DFT-LDA run on perovskite CaTiO3/CaZrO3 (001) superlattice, 1/1 cation-layer stacking, stress-free (remark: not checked against measurements) finished: total energy minus the combined energy of 0.5 CaTiO3 and 0.5 CaZrO3, each in the perovskite structure = 76.8 meV per formula unit